Q: What does HISS give for the (101) surface of Sc3Pt2In in P4/mmm (6.3 Å film) (remark: doubtful)?
A: The N(E) within ~0.2 eV of E$_F$ is 0.733 states/eV per atom.

Task: estimate the HSE06 hybrid DFT result for neutral V$_{\mathrm{Au}}$ (next to 4 Ag and 8 Au) in Au$_2$Ag in No. 141 (24-atom host supercell, Ag-rich regime) (remark: doubtful: it includes the strain energy of another functional's geometry).
Answer: ΔE$_f$ 0.56 eV

Task: estimate the GGA-PBEsol result for Zn$_{\mathrm{Al}}$ (next to 10 Al and 2 Ni) in nickel trialuminide in No. 47 (on 1 of 24 sublattice sites).
Answer: N(E) within ~0.4 eV of E$_F$ 0.374 states/eV per atom

Q: What does SCAN+rVV10 give for neutral V$_{\mathrm{Al}}$ (6-fold site) in Sr$_5$Al$_5$Sn in No. 187 (44-atom supercell, elemental reference states) (remark: doubtful: it includes the strain energy of another functional's geometry)?
A: The ΔE$_f$ is 1.68 eV.

Q: What does GGA-PBEsol give for Sn substituting for Sb (site 3 of 3) in Ga6AlAsSb6 in Imm2 (1 in 12)?
A: The substitution energy is 0.68 eV.

Q: What does mTASK give for the (100) facet of Zr$_2$Sn in No. 62 (8.9 Å slab)?
A: The N(E) within ~0.2 eV of E$_F$ is 0.957 states/eV per atom.

Task: estimate the HSE06 hybrid DFT result for CdGa$_4$P$_4$S in No. 8.
Answer: lattice constant a 6.739 Å, lattice constant b 3.892 Å, unit cell dimension c 16.32 Å, volumetric mass density 4.287 g/cm3, average nearest-neighbor distance 2.371 Å and mean interatomic distance between sulfur and its 4 nearest neighbouring atoms 2.479 Å

Q: What does SOGGA give for Rb substituting for K (site 2 of 2) in K$_2$LaYO$_4$ in P2/m, No. 10 (1 in 8)?
A: The substitution energy is 0.26 eV.